DLPNO-CCSD(T)/CBS//B3LYP-D4 plus ωB97M-V/SMD solvation run on the aqueous oxidation of the Si-H bond of Si(SiH3)2F-H (a cluster model of silicon) by H2O2, 3 further explicit waters, etchant at 1 mol/L, multistep oxidation (remark: this method missed its lab check; the change with temperature is unreliable) finished: log₁₀(k_TST/s⁻¹) per bond (80 °C, [etchant] = 1 M) = -5.0
optB88-vdW//rev-vdW-DF2 run on the reaction NH3* → NH2* + H* on Ni-terminated δ-Ni2Si(100) (axes b < a < c) (remark: the same calculation in rev-vdW-DF2 missed its lab check) finished: transition-state energy relative to the adsorbed reactant = 1.50 eV, transition-state energy referenced to the vapour-phase reactant = 0.29 eV
rev-vdW-DF2 run on the reaction CCHCHCHCCHCHC* → CHCHCHC* + CCHCHC* on Rh(111) precovered with 3.0 I per nm², 1.01 nm² cell finished: breaking C–C bond length in the transition state = 2.06 Å, magnitude of the imaginary frequency at the transition state in the rigid-slab approximation = 219 cm-1, net atomic Bader charges summed over the adsorbate in the transition state = -0.90 e, ZPE(TS) − ZPE(reactant state) = -0.08 eV
optB88-vdW//rev-vdW-DF2 run on decomposition of adsorbed Mo(N(CH3)2)(NH) to adsorbed Mo(NH) and N(CH3)2 on the (001) surface of β-Mo2N terminated by molybdenum and nitrogen (remark: this method puts whole depositions too far uphill; the program warned about an electronic state) finished: ΔEr (each adsorbed species calculated separately) = 1.15 eV
optB88-vdW//rev-vdW-DF2 run on reaction Mo((CH3)3CN)2(N(CH3)2)2* → Mo((CH3)3CN)2(CH3NCH2)(N(CH3)2)* + H* on Mo(110) precovered with 24.0 B per nm², surface cell area 1.75 nm² (remark: the same calculation in rev-vdW-DF2 missed its lab check on clean surfaces' barriers; the barrier may be too high, as the path starts above the reactants' lowest state; the search may have missed a lower arrangement of the layer) finished: transition-state energy relative to the adsorbed reactant = 1.79 eV, transition-state energy relative to the separately adsorbed products = 2.02 eV, transition-state energy referenced to the vapour-phase reactant = -2.31 eV
r²SCAN run on vanadium (Im-3m), (112) coherent twin boundary, after a lateral shift from the ideal structure (remark: rough) finished: dilatation normal to the fault plane = 0.02 Å
rev-vdW-DF2 run on Si_W defect in a free-standing WSi2N4 monolayer (remark: such values missed their lab check) finished: trap level Et − Ev (−2/−1) = 1.72 eV, trap depth Ec − Et (−2/−1) = 0.36 eV, Fermi-level position of the -1/-2 charge-state transition, with the vacuum level as zero = -3.62 eV
r²SCAN run on amorphous InGaZnO_x (In/Ga/Zn molar ratio 5/1/3), Zn atom (bonded to 4 O; 3.20 Å from the defect) at an O vacancy holding one H (charge -1; as H on metal; the missing O was bonded to 3 In and 1 Zn; nearest metals In at 1.7 Å, Zn at 2.1 Å, In at 2.5 Å, In at 2.6 Å and In at 3.4 Å) (remark: such values missed their lab check; a learned potential made the glass; it may ionize in a larger cell; metals trap two of the electrons, and in HSE06 such forms are almost never as stable as charge +1) finished: ⁶⁷Zn quadrupole coupling C_Q (eQV_zz/h) = 17.6 MHz, asymmetry ηQ of the quadrupole coupling tensor = 0.62
HSE06 on r²SCAN+rVV10 geometries run on polar o-Hf0.5Zr0.5O2 with 6.25% of the cations replaced by Ga and 1.56% of the O sites left vacant as compensation, (111) film, +1% biaxial strain, Hf15Zr15Ga2O63 SQS cell, homogeneous polarization switching via the tetragonal phase (remark: not checked against measurements; the tetragonal structure is distorted) finished: polarization switching barrier = 39.0 meV per formula unit
LAK on r²SCAN geometries run on underdense amorphous InGaZnO4 of density 5.53 g/cm³, O atom (bonded to 3 In and 1 Ga; 2.75 Å from the defect) at an O vacancy holding one H (charge +1; as H on metal; the missing O was bonded to 2 In, 1 Ga and 1 Zn; nearest metals Ga at 1.8 Å, In at 2.2 Å, In at 2.6 Å, Zn at 3.6 Å and Zn at 3.7 Å) (remark: such values missed their lab check; a learned potential made the glass; includes a lasting rearrangement of the glass) finished: ¹⁷O NMR quadrupolar coupling parameter C_Q = -2.43 MHz
r²SCAN+rVV10 run on HCl/diamond(100)-2×1 (bare, symmetric dimers), molecular adsorbate, areal density 0.99 nm⁻² (remark: a lower magnetic state wasn't used; at best metastable, as a reacted form is lower in r2SCAN+rVV10) finished: energy cost of deforming the surface to its adsorbed geometry = 0.01 eV, distortion energy of the adsorbate, E_dist,ads = 0.02 eV, E_int between the deformed adsorbate and surface = -0.27 eV, dispersion component of the adsorption energy from the nonlocal correlation functional = -0.14 eV, ZPE change on adsorption = 0.02 eV, highest harmonic wavenumber of the adsorbate = 2432 cm-1
r²SCAN+rVV10 run on a-SiO2 slab with 4.1 surface OH per nm², reaction Ru(dmbd)(CO)3 → Ru(dmbd)(CO)2* + CO (Ru(dmbd)(CO)3 = tricarbonyl(2,3-dimethylbutadiene)ruthenium) at a full inhibitor layer of acetic acid (bound by AcOH + OH* → C2H3O2* + H2O; 3.4 per nm²), less one molecule per cell,, 1.45 nm² supercell (remark: not checked against measurements; one patch of a glass that a learned potential made; the slab has a lower form) finished: ETS − E(separated reactants) = 1.05 eV, reaction barrier from the adsorbed state = 1.78 eV, E(adsorbed products) − E(separated reactants) = 1.00 eV, ΔE_rxn (separated reactants → separated products) = 1.19 eV
GGA-PBEsol run on polar o-HfO2 with 3.12% of the cations replaced by Ca and 1.56% of the O sites left vacant as compensation, epitaxial constraint: polar phase (111), biaxial strain +1%, orientation of lowest energy for this phase, 1 SQS, Hf31CaO63 (remark: not checked against measurements) finished: min(apc, bpc, cpc) = 5.044 Å, intermediate pseudo-cubic cell parameter = 5.076 Å, longest edge of the pseudocubic cell = 5.255 Å
ωB97X-D3(BJ) run on gaseous Ru(CO)2(PF3)⁻, doublet, anion of: dicarbonyl(trifluorophosphine)ruthenium finished: distance from central Ru to ligand C = 1.882 Å, d(Ru–P) = 2.103 Å, θ_C-Ru-C = 131 °, C–Ru–P angle = 96 °
transition-state theory with Eckart tunneling on PBE0-D3(BJ)//ωB97X-D3(BJ) run on the gas-phase abstraction Hf(N(CH3)2)4 + H → Hf(CH3NCH2)(N(CH3)2)3 + H2 (remark: not checked against measurements) finished: log10 k_HPL at 100 °C (k in cm³/molecule/s) = -10.2, log10 k_HPL at 200 °C (k in cm³/molecule/s) = -10.2, log10 k_HPL at 300 °C (k in cm³/molecule/s) = -10.1, log10 k_HPL at 400 °C (k in cm³/molecule/s) = -10.1
HSE06 on r²SCAN+rVV10 geometries run on polar orthorhombic HfO2 with both Si substitution (6.25% of cation sites) and uncompensated O-site vacancies (3.12% of O sites), zero stress, one Hf30Si2O62 SQS supercell, coherent switching path through the t-phase (remark: not checked against measurements; the tetragonal structure is distorted) finished: polarization switching barrier = 56.7 meV per formula unit